{"formula": "Ag3In2Sn3", "sg": "R-3m", "xc": "DFT-LDA", "remark": "without LO-TO splitting", "highest zone-center phonon frequency [cm-1]": 201}